## HfO2, tetragonal, S.G. P42/nmc, cation sites 6.25% Al and 6.25% Ta, 0 GPa, Hf28Al2Ta2O64 quasirandom supercell, single configuration
HSE06 on r2SCAN+rVV10 geometries results
remark: not checked against measurements; the tetragonal cell is distorted, and is tetragonal only on average
highest filled level relative to the polar Pca21 phase's (aligned at the anions): -0.16 eV
lowest empty level relative to the polar Pca21 phase's (aligned at the anions): -0.15 eV

## reaction CH2C* → CH2* + C* on Si-terminated HfSi(210) (axes b < c < a)
RPBE//rev-vdW-DF2 results
remark: not checked against measurements; the surface itself rearranges
reaction energy (each species adsorbed separately): 1.10 eV

## a-In–Ga–Zn–O with cation ratio In:Ga:Zn = 2:2:1, Zn atom (bonded to 4 O at 1.92 to 2.02 Å), sample 8, generated by quenching, no defect introduced
r²SCAN results
remark: such values missed their lab check; a learned potential made the glass
quadrupole coupling C_Q of ⁶⁷Zn: 15.4 MHz
field-gradient asymmetry η: 0.65

## O vacancy in amorphous In–Ga–Zn–O with a cation ratio In:Ga:Zn of 1:2:1, 171-atom supercell, sample 5, EF at the CBM, referenced to ½O2
HSE06 (relaxed in HSE06) results
remark: a learned potential made the glass; not checked against measurements; corrected for the glass's own relaxation
lowest formation energy plus long-range migration barrier (charge +2): 4.54 eV